At the scalar-relativistic r²SCAN level, an isolated pair of neutral Be and Sr atoms (lowest electronic state found) shows an energy separation of the two lowest-lying electronic configurations found at an internuclear distance of 1 Å of 1 eV, an energy separation of the two lowest-lying electronic configurations found at an internuclear distance of 1.1 Å of 0.89 eV, an energy separation of the two lowest-lying electronic configurations found at an internuclear distance of 1.2 Å of 0.80 eV, an energy separation of the two lowest-lying electronic configurations found at an internuclear distance of 1.3 Å of 0.76 eV, an energy separation of the two lowest-lying electronic configurations found at an internuclear distance of 1.4 Å of 0.75 eV and an energy separation of the two lowest-lying electronic configurations found at an internuclear distance of 1.5 Å of 0.64 eV.
According to scalar-relativistic r²SCAN, the hydrogen–boron neutral-atom pair in isolation (lowest of the calculated electronic states) has an energy separation of the two lowest-lying electronic configurations found at an internuclear distance of 0.05 Å of 0.21 eV, an energy separation of the two lowest-lying electronic configurations found at an internuclear distance of 0.07 Å of 0.42 eV, an energy separation of the two lowest-lying electronic configurations found at an internuclear distance of 0.1 Å of 0.85 eV, an energy separation of the two lowest-lying electronic configurations found at an internuclear distance of 0.15 Å of 0.82 eV, an energy separation of the two lowest-lying electronic configurations found at an internuclear distance of 0.2 Å of 0.14 eV and an energy separation of the two lowest-lying electronic configurations found at an internuclear distance of 0.25 Å of 0.24 eV.
According to scalar-relativistic r²SCAN, the cobalt–palladium neutral-atom pair in isolation (lowest of the calculated electronic states) has an energy separation of the two lowest-lying electronic configurations found at an internuclear distance of 1 Å of 0.61 eV, an energy separation of the two lowest-lying electronic configurations found at an internuclear distance of 1.1 Å of 0.66 eV, an energy separation of the two lowest-lying electronic configurations found at an internuclear distance of 1.2 Å of 0.78 eV, an energy separation of the two lowest-lying electronic configurations found at an internuclear distance of 1.3 Å of 0.70 eV, an energy separation of the two lowest-lying electronic configurations found at an internuclear distance of 1.4 Å of 0.57 eV and an energy separation of the two lowest-lying electronic configurations found at an internuclear distance of 1.5 Å of 0.53 eV.
According to scalar-relativistic r²SCAN, the indium–tungsten neutral-atom pair in isolation (lowest of the calculated electronic states) has an energy separation of the two lowest-lying electronic configurations found at an internuclear distance of 0.4 Å of 0.43 eV, an energy separation of the two lowest-lying electronic configurations found at an internuclear distance of 0.45 Å of 0.70 eV, an energy separation of the two lowest-lying electronic configurations found at an internuclear distance of 0.5 Å of 0.76 eV, an energy separation of the two lowest-lying electronic configurations found at an internuclear distance of 0.6 Å of 0.02 eV, an energy separation of the two lowest-lying electronic configurations found at an internuclear distance of 0.7 Å of 0.31 eV and an energy separation of the two lowest-lying electronic configurations found at an internuclear distance of 0.8 Å of 0.28 eV.